DFT results

MgO, Br(O), charge state +1, free-carrier scattering neglected by r2SCAN + T-matrix and Boltzmann transport (remark: this method missed its lab check on dopants that give free carriers; the defect's scattering is probably a little low) -> lattice thermal conductivity at 300 K for a defect concentration of 1 × 10¹⁷ cm⁻³ 53.7 W/m-K, κph (T = 300 K, n_def = 1 × 10¹⁸ cm⁻³) 53.4 W/m-K, 300 K lattice thermal conductivity at a defect density of 1E19 cm-3 50.6 W/m-K, lattice contribution to the thermal conductivity at 300 K with 1 × 10²⁰ defects per cm³ 37.7 W/m-K, phonon heat conductivity for 1 × 10²¹ defects per cubic centimeter at 300 K 18.2 W/m-K
TiN(100) (clean surface), reaction Ru(EtCp)(dmpd) → Ru(dmpd)* + EtCp* (Ru(EtCp)(dmpd) = (2,4-dimethylpentadienyl)(ethylcyclopentadienyl)ruthenium) at a full inhibitor layer of pyridine (bound by pyridine → C5H4N* + ½ H2; 4.5 per nm²), less one molecule per cell,, in-plane cell area 1.78 nm², pressure of the gas 10 Pa by transition-state theory on r2SCAN+rVV10 (remark: not checked against measurements; from a constrained structure, not a true saddle; its electronic state is in doubt; the final products' energy is unknown; with estimated vibrations) -> base-10 logarithm of the per-site net rate in s⁻¹ at 150 °C, assuming no competing reactions -67.6, base-10 logarithm of the per-site net rate in s⁻¹ at 250 °C, assuming no competing reactions -55.0, base-10 logarithm of the per-site net rate in s⁻¹ at 350 °C, assuming no competing reactions -46.3
clean Ru(0001) surface, reaction HfCp2Cl2 → Hf(C5H5)2Cl* + Cl* (HfCp2Cl2 = dichlorobis(cyclopentadienyl)hafnium) at a full inhibitor layer of (dimethylamino)trimethylsilane (bound by SiMe3(NMe2) → SiC5H14N* + ½ H2; 1.9 per nm²), less one molecule per cell,, in-plane cell area 1.57 nm², pressure of the gas 10 Pa by transition-state theory on optB88-vdW//r2SCAN+rVV10 (remark: not checked against measurements; from a constrained structure, not a true saddle; the product can fall back, so it assumes a further step that takes 1 s; with estimated vibrations) -> base-10 logarithm of the per-site net rate in s⁻¹ at 150 °C, assuming no competing reactions 1.2, base-10 logarithm of the per-site net rate in s⁻¹ at 250 °C, assuming no competing reactions 0.8, base-10 logarithm of the per-site net rate in s⁻¹ at 350 °C, assuming no competing reactions -1.4
the gas-phase dissociative ionization e⁻ + BF(OH)2 → B(OH)2 + F⁺ + 2 e⁻ by r2SCAN-D4//ωB97X-D3(BJ) (remark: not checked against measurements) -> thermodynamic threshold energy at 0 K 24.57 eV
gas-phase reaction SnH3Ph → SnH3 + Ph by r2SCAN-D4//PBE0-D3(BJ) (remark: not checked against measurements) -> bond dissociation enthalpy at 298 K 292.9 kJ/mol
N vacancy with added O near the interface of pseudomorphic Al0.25Ga0.75N on GaN(0001), interface 1 (Al0.25Ga0.75N on Ga-polar GaN(0001)), 1.6 Å into the GaN by DFT-r2SCAN (remark: one site in one model; not checked against measurements) -> binding energy of O relative to a free O atom (positive if bound), charge state +1 before and after binding 8.19 eV, O binding energy Eb (free-atom reference, EF at the GaN VBM, positive = bound) 8.19 eV, binding energy relative to an isolated O atom with the Fermi level at midgap of GaN (positive = bound) 8.19 eV, energy released on binding a free O atom with the Fermi level at the bottom of the GaN conduction band 8.19 eV
H-terminated Si(110), reaction PH3(g) + H* → PH2* + H2(g) (exchange with a surface group; the two bonds swap partners) at a surface Si atom, cell cross-section 1.25 nm² parallel to the surface by r2SCAN+rVV10 -> transition-state interatomic distance of the P–Si bond made in the reaction 2.49 Å, TS distance between the two H atoms that become bonded 1.07 Å, R(P-H) in the transition-state geometry, bond broken 1.61 Å, R(Si-H) in the transition-state geometry, bond broken 1.78 Å, lower bound on the TS imaginary frequency 1316 cm⁻¹
LaRh3Si2 (space group Imma), r2SCAN structure, axes c < a < b by DFT-HSE06 -> G/A (ballistic) across (001) 0.132 ×10¹⁵ S/m², G/A (ballistic) across (100) 0.215 ×10¹⁵ S/m², G/A (ballistic) across (010) 0.161 ×10¹⁵ S/m², G/A (ballistic) across (110) 0.209 ×10¹⁵ S/m², G/A (ballistic) across (101) 0.181 ×10¹⁵ S/m², G/A (ballistic) across (011) 0.143 ×10¹⁵ S/m²